Simulation summary

Calculations on the nitrogen-vacancy pair (N_C–V_Si) in 3C-SiC in F-43m (3C polytype, charge -1, spin 1, about C3v symmetry, nucleus: C with 4 Si at 1.87 to 1.91 Å, 2.97 Å from the atom with the most spin, mean of 3 alike) with HSE06 hybrid DFT yield a carbon-13 contact hyperfine coupling of 5.44 MHz, a ¹³C anisotropic hyperfine parameter b (A∥ = a + 2b) of 1.37 MHz, a Voronoi spin population of the atom of 0.024 electrons, a s contribution to the site's PAW-sphere spin magnetisation of 0.002 electrons and a PAW-sphere p spin population of the atom of 0.013 electrons.
Calculations on the carbon-magnesium pair (C_Al–Mg_Al) in alpha-Al2O3 in R-3c (charge +2, spin 1, about C1 symmetry, nucleus: C with 3 O at 1.29 to 1.30 Å, part of the defect, 2.83 Å from the atom with the most spin) with HSE06 hybrid DFT yield a carbon-13 contact hyperfine coupling of -0.07 MHz, a ¹³C anisotropic hyperfine parameter b (A∥ = a + 2b) of 0.56 MHz, a Voronoi spin population of the atom of 0.001 electrons and a PAW-sphere p spin population of the atom of 0.001 electrons.
With HSE06 hybrid DFT, we obtain for Al on C's site next to N on C's site in C in Fd-3m (charge -1, spin 1/2, about Cs symmetry, nucleus: C with 4 C at 1.53 to 1.55 Å, 2.36 Å from the atom with the most spin) a carbon-13 contact hyperfine coupling of 20.3 MHz, a ¹³C anisotropic hyperfine parameter b (A∥ = a + 2b) of 1.56 MHz, a Voronoi spin population of the atom of 0.016 electrons, a s contribution to the site's PAW-sphere spin magnetisation of 0.003 electrons and a PAW-sphere p spin population of the atom of 0.006 electrons.